First-principles data

Q: What does r2SCAN meta-GGA give for ScPt5As (No. 123) (cell parameters taken from YPt5As)?
A: The bulk elastic modulus is 159 GPa.

Task: estimate the PET-OMAD-S (machine-learned potential) result for CdZn3S3Se (P3m1).
Answer: bulk elastic modulus 67 GPa

Task: estimate the HSE06 hybrid DFT result for CaInBr3 (No. 160).
Answer: bulk elastic modulus 17 GPa

Task: estimate the MACE-MPA-0 (machine-learned potential) result for Bi2Sb2Se3Te3 (No. 6).
Answer: bulk elastic modulus 22 GPa

Task: estimate the DFT (PBEsol) result for Al2B6N5P3 (No. 156).
Answer: bulk elastic modulus 211 GPa

Task: estimate the MACE-MPA-0 (machine-learned potential) result for TaWAl6 (No. 12).
Answer: bulk elastic modulus 162 GPa

Task: estimate the SevenNet-0 (machine-learned potential) result for MoRh6Sn (P4/mmm).
Answer: bulk elastic modulus 238 GPa

Q: What does PET-OMat-S (machine-learned potential) give for KScTe2 (No. 166) (cell parameters taken from RbScTe2)?
A: The bulk elastic modulus is 23 GPa.